Compound, Case, Functional, Remark, Result
a-InGaZnO4 with an OH site density of 6.9 sites/nm², "reaction [C6H6N]* + MoO2Cl2 → Cl* + [C6H6N]MoO2Cl at a full inhibitor layer of aniline (bound by aniline + OH* → C6H6N* + H2O; 4.3 per nm²), 1.16 nm² supercell, gas pressure 10 Pa", transition-state theory on optB88-vdW//r2SCAN+rVV10, "not checked against measurements; from a constrained structure, not a true saddle; one patch of a glass that a learned potential made; the slab has a lower form; with estimated vibrations", "Arrhenius activation energy of the reaction from the adsorbed state at 400 °C 0.80 eV; log10 of the surface reaction rate constant relative to the adsorbed state, k in s⁻¹, T = 400 °C 6.7; log10 of the backward rate constant (s⁻¹) at 400 °C 5.0; log10 of the reactive sticking probability at 400 °C -5.3"
"SiOCH model surface of methylated a-SiO2 (2.8 Si-CH3/nm², 1.4 OH/nm²)", "reaction O-[C3H9Si]* + Ru(acac)3 → O-Ru(acac)2* + [C3H9Si]acac (Ru(acac)3 = tris(acetylacetonato)ruthenium) at a full inhibitor layer of (dimethylamino)trimethylsilane (bound by SiMe3(NMe2) + H* → SiC3H9* + C2H7N; 0.7 per nm²), 1.45 nm² supercell, gas pressure 10 Pa", transition-state theory on HSE06-D3(BJ)//r2SCAN+rVV10, "not checked against measurements; a higher saddle may lie on the way; crowded by its periodic images; from a constrained structure, not a true saddle; one patch of a glass that a learned potential made; the slab may have a lower form; with estimated vibrations", "log10 of the site-normalised net rate (s⁻¹) at 150 °C, parallel reactions not considered -27.6; log10 of the site-normalised net rate (s⁻¹) at 250 °C, parallel reactions not considered -23.3; log10 of the site-normalised net rate (s⁻¹) at 350 °C, parallel reactions not considered -20.4"